| Compound | Symmetry | Functional | Result |
|---|---|---|---|
| WMo3N4 | P-6m2 | MACE-MPA-0 (machine-learned potential) | Voigt–Reuss–Hill shear modulus 210.5 GPa; VRH Young's modulus 542.7 GPa; elastic tensor component C11 693.8 GPa; elastic tensor component C12 308.3 GPa; elastic tensor component C13 249.2 GPa; elastic tensor component C33 870.8 GPa |
| Ta-Ru-Co compound TaRuCo2 | P4/mmm, No. 123 | optB88-vdW | volume 12.9 A^3/atom |